DFT results

crystal  space group  system  method  DOS within ~0.2 eV of E$_{F}$ [states/eV per atom]  mean carrier speed at the Fermi energy [10⁵ m/s]
Hf2Cd  I4/mmm  on the lattice of Hf2Sb  PBEsol+SOC  1.079  3.431